Calculated properties

The DFT code (rVV10) run on −0.2% strained [Ni(NH2-pyz)Pd(CN)4] finished: binding energy Eb of adsorbed SO2 = 75.2 kJ mol⁻¹, density ρ = 1.59 g/cc, Df = 4.0 angstrom, fractional free volume = 48.7 %